Simulation summary

[MS0] ScHf2Zn9 in C2/m: density of states within about 0.4 eV of the Fermi level = 0.599 states/eV per atom
[r2SCAN+rVV10] rhombohedral Pb₇S₆Se in R-3, neutral V(S), pure-element reservoirs, 28-atom supercell (remark: doubtful): formation energy = 2.39 eV
[HISS+SOC] silicon monoarsenide, neutral V(Si) (site 2 of 3) in a sheet, periodic cell with 36 atoms: electron affinity = 4.71 eV
[HISS] (110)-oriented tetragonal Cu₄Ni₄Pd surface in I4/mmm, 10.7 Å slab: density of states within about 0.2 eV of the Fermi level = 0.199 states/eV per atom, spin polarisation near the Fermi level = -1.40 %, largest spin moment on one atom = 1.009 μB